DFT results

monoclinic ZrO2 (P2_1/c, #14), C-H pair (C_O–H_i), charge 0, spin 1/2, on the O site with 3 Zr at a mean 2.09 Å, about C1 symmetry, nucleus: Zr with 6 O at 2.10 to 2.24 Å, 1 C at 2.21 Å and 1 H at 2.25 Å, 2.21 Å from the atom with the most spin; DD-PBE0 on HSE06 geometries (remark: this charge is never the stable one; the isotropic part is numerically unsure by about 3 MHz; the isotropic part lacks core polarization); ⁹¹Zr isotropic hyperfine coupling constant: -21.6 MHz
HfZrO4 (Pc, #7), C-vacancy pair (C_O–Vac_O), polar orthorhombic phase, Hf and Zr in alternate (001) planes, charge +1, spin 1/2, on the O site with 2 Hf and 2 Zr at a mean 2.19 Å and the O site with 2 Hf and 2 Zr at a mean 2.19 Å, about C1 symmetry, nucleus: Zr with 6 O at 2.06 to 2.37 Å and 1 C at 2.45 Å, 2.45 Å from the atom with the most spin; HSE06 (remark: this charge is never the stable one; the isotropic part is numerically unsure by about 3 MHz; the isotropic part lacks core polarization); ⁹¹Zr isotropic hyperfine coupling constant: -21.6 MHz